Simulation summary

compound  space group  theory  remark  magnetic moment per atom [Bohr magnetons per atom]
Ba3ZnO  Pnma  DFT (r2SCAN)  -  0.0
Al1 Ga2 Ir2  I4/mmm  DFT (r2SCAN)  the magnetic order is undecided  0.2